{"formula": "clean strained-Ge (001) surface (2×1, −3.0% in-plane strain)", "case": "neutral Sn atom on Ge's site, 1.20 nm² surface cell", "xc": "r2SCAN+rVV10", "remark": "this method missed its lab check", "layer-9-to-top-layer segregation energy, negative values favour segregation [eV]": -0.62, "E(layer 2) − E(layer 9) [eV]": -0.28, "segregation energy from the ninth to the third atomic layer (between the dimer rows), negative if favourable [eV]": -0.24, "segregation energy from layer 9 to layer 4 (between dimer rows), negative if favorable [eV]": -0.14, "energy change on moving the atom from the ninth to the sixth layer [eV]": -0.04}
{"formula": "clean Si(001)-2×1, strained by +1.5% in its plane", "case": "neutral N atom on Si's site, 2.44 nm² cell", "xc": "rev-vdW-DF2//r2SCAN+rVV10", "remark": "r2SCAN+rVV10 missed its lab check; includes a rearrangement of the surface", "layer-9-to-top-layer segregation energy, negative values favour segregation [eV]": -2.25, "segregation energy from the ninth to the third atomic layer (between the dimer rows), negative if favourable [eV]": 0.22, "layer-9-to-layer-3 segregation energy, beneath-dimer-row position, negative values favour segregation [eV]": -1.45, "segregation energy from layer 9 to layer 4 (between dimer rows), negative if favorable [eV]": 0.05, "ΔE(9→4) under a dimer row, negative when favorable [eV]": -1.56, "energy change on moving the atom from the ninth to the sixth layer [eV]": -0.11}
{"formula": "Br-terminated Si(001)-(2×1)", "case": "neutral Ga atom on Si's site, 2.36 nm² surface cell", "xc": "r2SCAN+rVV10", "remark": "this method missed its lab check", "layer-9-to-top-layer segregation energy, negative values favour segregation [eV]": -0.21, "E(layer 2) − E(layer 9) [eV]": 0.00, "segregation energy from the ninth to the third atomic layer (between the dimer rows), negative if favourable [eV]": -0.14, "layer-9-to-layer-3 segregation energy, beneath-dimer-row position, negative values favour segregation [eV]": 0.11, "segregation energy from layer 9 to layer 4 (between dimer rows), negative if favorable [eV]": -0.10, "ΔE(9→4) under a dimer row, negative when favorable [eV]": 0.09}
{"formula": "H-covered Si(001)-2×1", "case": "neutral In atom on Si's site, 2.36 nm² cell", "xc": "RPBE//r2SCAN+rVV10", "remark": "r2SCAN+rVV10 missed its lab check", "segregation energy from the ninth atomic layer to the top atomic layer (negative if favourable) [eV]": -0.43, "ΔE_seg, 9th-to-2nd-layer, negative = favorable [eV]": -0.27, "segregation energy from the ninth atomic layer to the third atomic layer (between the dimer rows), negative if favorable [eV]": -0.45, "E(layer 3, under a dimer row) − E(layer 9), negative if favorable [eV]": 0.12, "E_seg from layer 9 to layer 4 between dimer rows, negative if favourable [eV]": -0.29, "layer-9-to-layer-4 segregation energy at an under-row site, negative for favourable segregation [eV]": 0.25}